Computed values

HgCaGe (P6_3/mmc) by r2SCAN, from the optical spectrum => plasma energy of the free electrons 1.76 eV
BeCaGe (P4/nmm) by r2SCAN, from the optical spectrum => plasma energy of the free electrons 1.98 eV
LiY2Si2 (P4/mbm) by r2SCAN, from the optical spectrum => plasma energy of the free electrons 3.10 eV
HgMgBaP (P4/nmm) by r2SCAN+rVV10, from the optical spectrum => plasma energy of the free electrons 2.91 eV
Sn4Pd (Ccce) by r2SCAN, from the optical spectrum => plasma energy of the free electrons 4.60 eV
Ba2N (R-3m) by r2SCAN+D3, from the optical spectrum => plasma energy of the free electrons 2.15 eV
Sn2Sb12P7 (P-3), wavelength: 633, thickness: 10 by PBEsol, from the optical spectrum => plasma energy of the free electrons 4.49 eV
BiPtLi (F-43m), wavelength: 450, thickness: 10 by r2SCAN, from the optical spectrum => plasma energy of the free electrons 6.49 eV
BiMg (P4/nmm) by r2SCAN, from the optical spectrum => plasma energy of the free electrons 7.36 eV
GaCuMg (Imma) by r2SCAN, from the optical spectrum => plasma energy of the free electrons 6.26 eV
Ac2CaBaTe4 (R-3m) by r2SCAN+rVV10, from the optical spectrum => plasma energy of the free electrons 3.76 eV
α-AlTi3C2 by r2SCAN, from the optical spectrum => plasma energy of the free electrons 3.32 eV
HgCa2N (P-3m1) by r2SCAN+rVV10, from the optical spectrum => plasma energy of the free electrons 4.56 eV
In2RhCa (Cmcm) by r2SCAN, from the optical spectrum => plasma energy of the free electrons 4.74 eV
Ni2BaGe2 (I4/mmm) by r2SCAN, from the optical spectrum => plasma energy of the free electrons 4.60 eV
ZrBr2 (P-3m1), wavelength: 633, thickness: 10 by PBE, from the optical spectrum => plasma energy of the free electrons 2.95 eV
Al2PtCa (Cmcm) by r2SCAN, from the optical spectrum => plasma energy of the free electrons 4.73 eV
Ti2Pd3 (Cmcm) by r2SCAN, from the optical spectrum => plasma energy of the free electrons 3.06 eV
V6Si5 (Ibam), wavelength: 633, thickness: 10 by r2SCAN, from the optical spectrum => plasma energy of the free electrons 2.19 eV
Cu2Ca3NaO6 (Cm), wavelength: 633, thickness: 10 by PBEsol, from the optical spectrum => plasma energy of the free electrons 2.81 eV
Al4YB (P6/mmm), wavelength: 250, thickness: 10 by PBE, from the optical spectrum => plasma energy of the free electrons 4.36 eV
Na5O2 (R-3m) by r2SCAN+rVV10, from the optical spectrum => plasma energy of the free electrons 2.37 eV
Ni4LuP2 (P4_2/mnm) by r2SCAN, from the optical spectrum => plasma energy of the free electrons 2.89 eV
Pd3Lu2Ca (P4/mmm) by r2SCAN, from the optical spectrum => plasma energy of the free electrons 5.92 eV
BiSnLi2 (P4/mmm) by r2SCAN+rVV10, from the optical spectrum => plasma energy of the free electrons 7.42 eV
Ti2CSb (P6_3/mmc), wavelength: 800, thickness: 10 by PBEsol, from the optical spectrum => plasma energy of the free electrons 4.94 eV
Th2Te5 (I4/mmm) by r2SCAN+rVV10, from the optical spectrum => plasma energy of the free electrons 4.38 eV
Pd7Ti (Fm-3m) by r2SCAN, from the optical spectrum => plasma energy of the free electrons 4.37 eV
K3Cu4S4 (P2/m) by r2SCAN+rVV10, from the optical spectrum => plasma energy of the free electrons 1.78 eV
AlBe3Cu4 (Im-3m) by r2SCAN, from the optical spectrum => plasma energy of the free electrons 8.80 eV
ordered AgCd0.5Zn0.5 (P4/mmm), wavelength: 633, thickness: 10 by r2SCAN, from the optical spectrum => plasma energy of the free electrons 8.87 eV
Tl6Sr7I2 (I4/mmm), wavelength: 633, thickness: 10 by r2SCAN+rVV10, from the optical spectrum => plasma energy of the free electrons 4.16 eV